Calculated properties

## strontium silver telluride (SrAg₂Te₂) in I4/mmm, #139
r2SCAN results
hole effective mass (harmonic mean over directions): 0.446 m0
VRH shear modulus G: 13.64 GPa
E_VRH: 37.21 GPa
energy difference ΔE with respect to the P3̄m1 phase: 66.61 meV/atom
ν (Hill average): 0.364

## C5N4 in R3c, +2.25% shear strain between [1-100] and [11-20]
SCAN+rVV10 results
remark: doubtful
hole effective mass (harmonic mean over directions): 3.124 m0

## lithium titanium niobium oxide (Li₂Ti₇Nb₆O₃₀) in P3, #143, under uniaxial strain of -4.5% in the [11̄00] direction, other dimensions fixed
SCAN+rVV10 results
remark: doubtful
hole effective mass (harmonic mean over directions): 2.988 m0

## Br1 Cd1 Cl1 F1 K1 in Cm, #8
r2SCAN results
remark: doubtful
hole effective mass (harmonic mean over directions): 3.572 m0